Calculated properties

According to transition-state theory on r²SCAN+rVV10, tetrakis(ethylmethylamido)hafnium adsorbed on a full inhibitor layer of acetic acid (bound by AcOH → C2H3O2* + ½ H2; 7.6 per nm²), less one molecule per cell, on clean (0001) surface of ruthenium (A = 1.57 nm² per cell) (remark: not checked against measurements; with estimated vibrations) has a log10 k_des (k_des in s⁻¹) for desorption of the intact molecule at 150 °C of 12.9.
According to transition-state theory on HSE06-D3(BJ)//r²SCAN+rVV10, tetrakis(dimethylamido)hafnium adsorbed on a full inhibitor layer of butyltrihydroxysilane (bound by Si(nBu)(OH)3 + H* → SiC4H11O2* + H2O; 2.8 per nm²), less one molecule per cell, on non-crystalline SiO2 with 4.1 surface OH groups per square nanometer (A = 1.45 nm² per cell) (remark: not checked against measurements; a better pose may have been missed; one patch of a glass that a learned potential made; the slab has a lower form; with estimated vibrations) has a log10 k_des (k_des in s⁻¹) for desorption of the intact molecule at 150 °C of 11.4.
At the transition-state theory on ωB97M-V//r²SCAN+rVV10 level, H2O adsorbed on a full inhibitor layer of hexafluoroacetylacetone (enol) (bound by Hhfac + NH2* → C5HO2F6* + NH3; 1.7 per nm²) on amorphous Si3N4 with 4.3×10¹⁴ cm⁻² NH2 and 4.3×10¹⁴ cm⁻² NH (A = 1.16 nm² per cell) (remark: r2SCAN+rVV10 missed its lab check on layers' densities and losses; one patch of a glass that a learned potential made; the slab has a lower form) shows a log10 k_des (k_des in s⁻¹) for desorption of the intact molecule at 150 °C of 12.6.
At the transition-state theory on r²SCAN+rVV10 level, Mo(CO)6 adsorbed on a full inhibitor layer of CF3COOH (bound by CF3COOH → C2OF3* + O* + ½ H2; 3.4 per nm²) on bare W(110) (1.48 nm² cell) (remark: not checked against measurements; with estimated vibrations) shows a log10 k_des (k_des in s⁻¹) for desorption of the intact molecule at 150 °C of 12.9.